[G0W0+BSE] AlSiTaO₆ in #102: binding energy of the lowest direct exciton = 0.682 eV, refractive index at 589 nm with excitons = 2.026
[HSE06+BSE] NaHTe in #129: binding energy of the lowest direct exciton = 0.743 eV, energy of the lowest bright exciton = 2.418 eV
[HSE06+BSE] H₂HgF₄ in #12: binding energy of the lowest direct exciton = 1.774 eV, energy of the lowest bright exciton = 4.173 eV, refractive index at 589 nm with excitons = 1.646
[HSE06+BSE] CdSnCl₆ in #148: binding energy of the lowest direct exciton = 0.687 eV, energy of the lowest bright exciton = 2.734 eV, reflectance at 589 nm = 13.48 %, refractive index at 589 nm = 2.161
[HSE06+BSE] Lu2ScCuO6 in P-1 (remark: doubtful): binding energy of the lowest direct exciton = 0.961 eV